DFT results

Task: estimate the HSE06 result for As-site Sn (Sn<sub>As</sub>) in tetragonal Sc<sub>5</sub>As<sub>4</sub>S in I4/m, #87 (1 out of 16).
Answer: density of states within about 0.4 eV of the Fermi level 0.160 states/eV per atom

Q: What does r2SCAN+SOC give for Zr substituting for Hf in Hf2TaNbGe2 in Immm (1 in 10)?
A: The density of states within about 0.4 eV of the Fermi level is 0.450 states/eV per atom.

Q: What does GGA-PBEsol give for neutral H in an interstitial position (H<sub>i</sub>) in tetragonal cobalt germanide (Co<sub>8</sub>Ge) in I4/mmm, #139 (27-atom supercell)?
A: The density of states within about 0.4 eV of the Fermi level is 1.056 states/eV per atom, the spin polarisation near the Fermi level is -47.44 %, the net spin moment of the cell is 33.35 μB and the largest spin moment on one atom is 1.500 μB.

Q: What does MS-PBEl give for yuanjiangite (AuSn)?
A: The density of states within about 0.4 eV of the Fermi level is 0.315 states/eV per atom.

Task: estimate the GGA-PBEsol result for Mg-site Al (Al<sub>Mg</sub>) in cubic MgIn<sub>7</sub> intermetallic in Fm-3m, #225 (1 out of 4) (remark: doubtful).
Answer: density of states within about 0.4 eV of the Fermi level 0.525 states/eV per atom

Task: estimate the GGA-PBEsol result for a neutral Sc vacancy defect (Vac<sub>Sc</sub>) (next to 1 Sb and 5 Te) in orthorhombic Sc<sub>4</sub>SbTe<sub>3</sub> in Cmmm, #65 (32-atom supercell).
Answer: density of states within about 0.4 eV of the Fermi level 0.574 states/eV per atom

Q: What does HISS give for Ni-site Zn (Zn<sub>Ni</sub>) in rhombohedral MnNi<sub>2</sub>Al<sub>4</sub> intermetallic in R-3m, #166 (1 out of 8) (remark: doubtful: the cells may be in different spin or electronic states, so their differences needn't come from the stated change)?
A: The density of states within about 0.4 eV of the Fermi level is 0.205 states/eV per atom, the spin polarisation near the Fermi level is 7.35 % and the net spin moment of the cell is 12.39 μB.

Q: What does BEEF-vdW give for a neutral Cr vacancy defect (Vac<sub>Cr</sub>) in trigonal tantalum chromium aluminum carbide (Ta<sub>3</sub>CrAl<sub>2</sub>C<sub>2</sub>) in P3m1, #156 (32-atom supercell)?
A: The density of states within about 0.4 eV of the Fermi level is 0.396 states/eV per atom.

Q: What does r2SCAN+D3(BJ) give for a neutral B-on-As antisite in Nb5B2As in Fmmm (32-atom cell)?
A: The density of states within about 0.4 eV of the Fermi level is 0.306 states/eV per atom.

Task: estimate the HSE06 result for a neutral Ge vacancy (site 1 of 6) in SnGe6 in R-3m (42-atom cell).
Answer: density of states within about 0.4 eV of the Fermi level 0.130 states/eV per atom

Task: estimate the WC result for a neutral Ba vacancy defect (Vac<sub>Ba</sub>) (7-fold site) in triclinic Ba<sub>2</sub>AgCu intermetallic in P-1, #2 (32-atom supercell).
Answer: density of states within about 0.4 eV of the Fermi level 0.662 states/eV per atom

Q: What does HSE06 give for MoNiAl10 in R-3?
A: The density of states within about 0.4 eV of the Fermi level is 0.388 states/eV per atom.

Task: estimate the LDA result for rhombohedral zirconium titanium molybdenum carbide (Zr<sub>2</sub>TiMoC<sub>4</sub>) in R3m, #160.
Answer: density of states within about 0.4 eV of the Fermi level 0.302 states/eV per atom

Task: estimate the LDA result for N-site As (As<sub>N</sub>) in rhombohedral Ba<sub>4</sub>N<sub>2</sub>F in R-3m, #166 (1 out of 8).
Answer: density of states within about 0.4 eV of the Fermi level 0.281 states/eV per atom

Task: estimate the r²SCAN result for Al-site Sn (Sn<sub>Al</sub>) (site 1 of 3) in orthorhombic Rh<sub>6</sub>NiAl<sub>5</sub> intermetallic in Cmmm, #65 (1 out of 15).
Answer: density of states within about 0.4 eV of the Fermi level 0.347 states/eV per atom, spin polarisation near the Fermi level -39.73 %, net spin moment of the cell 4.161 μB and largest spin moment on one atom 1.006 μB

Task: estimate the rev-vdW-DF2 result for Ga-site Ge (Ge<sub>Ga</sub>) in tetragonal AuZn<sub>4</sub>Ga intermetallic in P4/mmm, #123 (1 out of 4).
Answer: density of states within about 0.4 eV of the Fermi level 0.250 states/eV per atom

Q: What does GGA-PBEsol give for Ni-site Be (Be<sub>Ni</sub>) in cubic Ni<sub>3</sub>In intermetallic in Pm-3m, #221 (1 out of 24)?
A: The density of states within about 0.4 eV of the Fermi level is 1.144 states/eV per atom, the spin polarisation near the Fermi level is -16.24 %, the net spin moment of the cell is 3.134 μB and the largest spin moment on one atom is 0.215 μB.

Q: What does GGA-PBEsol give for rhombohedral ordered Hf<sub>0.5</sub>Zr<sub>1.5</sub>Se<sub>3</sub> in R3, #146?
A: The density of states within about 0.4 eV of the Fermi level is 0.452 states/eV per atom and the energy of mixing from Hf2Se3 and Zr2Se3 in the R-3 structure is -0.019 meV/atom.

Q: What does GGA-PBEsol give for orthorhombic RuCo<sub>2</sub>Rh<sub>3</sub>Al<sub>6</sub> intermetallic in Pmm2, #25?
A: The density of states within about 0.4 eV of the Fermi level is 0.304 states/eV per atom, the shear modulus (Hill average) is 122.6 GPa, the Young's modulus (Hill average) is 307.1 GPa, the highest zone-centre vibration of the computed cell is 429.1 cm⁻¹, the Poisson's ratio (Hill average) is 0.253 and the longitudinal speed of sound in a polycrystal is 6.976 km/s.

Q: What does GGA-PBEsol give for tetragonal ordered YSc<sub>6</sub>Se<sub>7.5</sub>S<sub>0.5</sub> in P-4m2, #115?
A: The density of states within about 0.4 eV of the Fermi level is 0.441 states/eV per atom.

Task: estimate the GGA-PBEsol result for Pt-site Mo (Mo<sub>Pt</sub>) in L12 FePt<sub>3</sub> in Pm-3m, #221 (1 out of 24) (remark: not the ground state; doubtful).
Answer: density of states within about 0.4 eV of the Fermi level 1.037 states/eV per atom, spin polarisation near the Fermi level -42.29 %, net spin moment of the cell 31.18 μB and largest spin moment on one atom 3.240 μB

Task: estimate the HSE06 result for a neutral Ge vacancy defect (Vac<sub>Ge</sub>) (next to 3 Ge, 3 Mo, 2 Si and 2 W) in monoclinic ordered W<sub>0.5</sub>Mo<sub>0.5</sub>Si<sub>0.5</sub>Ge<sub>1.5</sub> in Cm, #8 (36-atom supercell).
Answer: density of states within about 0.4 eV of the Fermi level 0.297 states/eV per atom

Task: estimate the SOGGA result for Ge-site Ga (Ga<sub>Ge</sub>) in tetragonal VWGeSi<sub>3</sub> in P4mm, #99 (1 out of 4).
Answer: density of states within about 0.4 eV of the Fermi level 0.338 states/eV per atom

Task: estimate the SOGGA result for a neutral Sn vacancy defect (Vac<sub>Sn</sub>) (next to 2 Ge and 2 Si) in monoclinic ordered Sn<sub>0.25</sub>Ge<sub>0.625</sub>Si<sub>0.125</sub> in Pm, #6 (32-atom supercell).
Answer: density of states within about 0.4 eV of the Fermi level 0.246 states/eV per atom

Q: What does rev-vdW-DF2 give for Pb substituting for Si (8-fold site) in Nb5Si4 in P63/mcm (1 in 16)?
A: The density of states within about 0.4 eV of the Fermi level is 0.599 states/eV per atom.

Q: What does GGA-PBEsol give for a neutral Ca vacancy defect (Vac<sub>Ca</sub>) in tetragonal Ca<sub>2</sub>Zn<sub>3</sub>Ga<sub>4</sub>Al intermetallic in P-4m2, #115 (40-atom supercell)?
A: The density of states within about 0.4 eV of the Fermi level is 0.301 states/eV per atom.

Task: estimate the LDA result for a neutral Sn-on-Pt antisite (next to 4 Pd and 8 Pt) in Pt6PdSn in P4/mmm (32-atom cell).
Answer: density of states within about 0.4 eV of the Fermi level 0.912 states/eV per atom

Task: estimate the GGA-PBEsol result for Pb substituting for Sn (site 1 of 3) in Sn5HgSe6 in C2/m (1 in 15).
Answer: density of states within about 0.4 eV of the Fermi level 0.300 states/eV per atom

Task: estimate the HISS result for tetragonal zirconium molybdenum germanide (Zr<sub>2</sub>MoGe<sub>2</sub>) in P4/mbm, #127.
Answer: density of states within about 0.4 eV of the Fermi level 0.241 states/eV per atom

Q: What does r²SCAN give for Ag-site Cu (Cu<sub>Ag</sub>) in tetragonal Ba<sub>3</sub>MgAg<sub>2</sub> intermetallic in P4/mmm, #123 (1 out of 8)?
A: The density of states within about 0.4 eV of the Fermi level is 0.865 states/eV per atom.

Q: What does HSE06 give for a neutral Sc-on-Zn antisite (next to 3 Ca, 1 Mg, 4 Sc and 6 Zn) in CaMgSc2Zn4 in R-3m (32-atom cell)?
A: The density of states within about 0.4 eV of the Fermi level is 0.471 states/eV per atom.

Q: What does HSE06 give for L10 VRh?
A: The density of states within about 0.4 eV of the Fermi level is 0.802 states/eV per atom.